Relaxed structures from a DFT study of these cases, among others:
- the reaction HCl(g) → HCl(surface, split or whole) on initially bare α-MoO3(010), after adsorbing 0.8 HCl per nm²
- the reaction HCl(g) → HCl(surface, split or whole) on initially bare α-MoO3(010), after adsorbing 1.5 HCl per nm²
- the removal of one surface atom as H2O(g) on initially bare α-MoO3(010), after adsorbing 1.5 HCl per nm²
- the reaction HCl(g) → HCl(surface, split or whole) on initially bare α-MoO3(010), after adsorbing 3.1 HCl per nm²
- the removal of one surface atom as H2O(g) on initially bare α-MoO3(010), after adsorbing 3.1 HCl per nm²
- the reaction HCl(g) → HCl(surface, split or whole) on initially bare α-MoO3(010), after adsorbing 5.4 HCl per nm²
- the removal of one surface atom as H2O(g) on initially bare α-MoO3(010), after adsorbing 5.4 HCl per nm²
- the reaction HCl(g) → HCl(surface, split or whole) on initially bare α-MoO3(010), after adsorbing 7.0 HCl per nm²

They can include metastable forms and reference structures, such as a clean host or a free molecule. Learned potentials proposed many of the starting structures, and made any amorphous part.

The surface at one coverage (Cl14H14Mo18O54), relaxed in r2SCAN+rVV10 with the first 27 atoms held:
100
Lattice="11.0355 0 0 0 11.7096 0 0 0 26" pbc="T T F"
O 2.753 3.767 2
O 6.432 3.767 2
O 10.111 3.767 2
O 2.753 7.671 2
O 6.432 7.671 2
O 10.111 7.671 2
O 2.753 11.574 2
O 6.432 11.574 2
O 10.111 11.574 2
Mo 2.754 3.602 3.657
Mo 6.432 3.602 3.657
Mo 10.111 3.602 3.657
Mo 2.754 7.505 3.657
Mo 6.432 7.505 3.657
Mo 10.111 7.505 3.657
Mo 2.754 11.409 3.657
Mo 6.432 11.409 3.657
Mo 10.111 11.409 3.657
O 2.754 1.868 3.876
O 6.432 1.868 3.876
O 10.111 1.868 3.876
O 2.754 5.771 3.876
O 6.432 5.771 3.876
O 10.111 5.771 3.876
O 2.754 9.674 3.876
O 6.432 9.674 3.876
O 10.111 9.674 3.876
O 0.901 7.762 4.029
O 0.896 11.669 4.05
O 0.904 3.867 4.06
O 4.619 3.908 4.21
O 4.63 7.825 4.222
O 4.621 11.706 4.184
O 8.252 0.024 4.292
O 8.263 3.913 4.3
O 8.241 7.824 4.27
O 2.877 7.859 5.928
O 6.453 0.032 5.974
O 6.484 3.85 5.957
O 10.036 4.022 6.029
O 6.426 7.752 5.968
O 9.933 7.818 6.026
O 2.85 11.627 6.004
O 9.988 11.678 6.029
O 2.788 3.935 6.092
O 4.594 2.048 6.284
H 1.85 5.053 6.32
Mo 8.334 0.301 6.434
O 8.296 2.023 6.424
Mo 8.354 4.203 6.447
H 0.217 5.144 6.413
O 1.038 5.703 6.4
O 4.638 5.873 6.37
Mo 4.522 8.091 6.444
Mo 8.274 8.114 6.438
O 4.712 9.813 6.43
O 8.173 9.829 6.402
Mo 4.63 0.31 6.545
Mo 4.706 4.144 6.549
O 8.189 5.906 6.455
H 2.27 3.24 6.632
H 2.165 11.359 6.693
H 1.101 6.336 7.168
H 0.254 11.049 7.259
Cl 0.991 2.518 7.835
O 1.022 11.237 7.825
H 0.985 0.519 7.931
O 4.656 0.172 8.205
O 4.859 3.902 8.209
O 4.363 7.78 8.224
Cl 1.334 7.82 8.597
Cl 8.238 3.889 8.672
Cl 8.153 7.827 8.675
Cl 8.175 11.662 8.651
O 3.011 5.571 9.024
H 0.764 10.764 9.437
H 1.317 2.988 9.798
Mo 3.39 7.028 9.752
H 4.844 3.396 9.909
O 2.553 0.538 10.206
Cl 3.546 9.453 10.446
O 0.606 10.668 10.415
H 10.771 7.809 10.475
H 0.101 9.808 10.628
O 1.48 3.256 10.737
Cl 5.391 6.563 10.695
Cl 9.908 1.825 10.794
H 2.445 3.256 10.873
O 10.375 8.509 11.013
Cl 4.681 3.044 11.152
Mo 2.093 11.492 11.635
Cl 2.232 6.677 11.675
H 10.76 8.4 11.896
Cl 10.245 4.859 12.087
O 1.095 1.023 12.4
Mo 0.089 2.799 12.469
Cl 3.968 0.025 12.868
Cl 1.316 9.719 13.069
Cl 1.942 3.519 13.598
O 10.192 2.367 13.769
